[HSE06-D3(BJ) on r2SCAN+rVV10 geometries] bilayer of GaSe-type Ga2SSe (Se-Ga-Ga-S from the bottom) on GaS in AbbA AbbA stacking, sites lettered from the bottom, anions in capitals, strained to a common lattice (remark: not checked against measurements; sensitive to the layer spacing, which this method didn't relax): total energy relative to the AbbA BccB-stacked bilayer = 92.30 meV per unit cell
[rev-vdW-DF2] bilayer of GaSe-type GaInS2 (S-Ga-In-S from the bottom) midway between AbbA BccB and AbbA CaaC stacking, sites lettered from the bottom, anions in capitals (remark: not checked against measurements): total energy relative to the AbbA BccB-stacked bilayer = 17.82 meV per unit cell, spacing of the atomic planes bounding the van der Waals gap = 3.150 angstrom, ΔV (top vacuum − bottom vacuum) = -631.0 mV